First-principles data

When CsMgI3 (P63/mmc) is measured, the band gap is 4.8 eV (CsNiCl3 type, approximate value). At the vdW-DF3-opt1 level, CsMgI3 (space group P63/mmc) shows a calculated band gap of 3.00 eV. According to GFN1-xTB (tight binding), ordered WS1.25Se0.75 (space group P3m1) (remark: doubtful: it relaxed to a cell whose proportions differ from the given one's by over 8%) has a calculated band gap of 0.84 eV.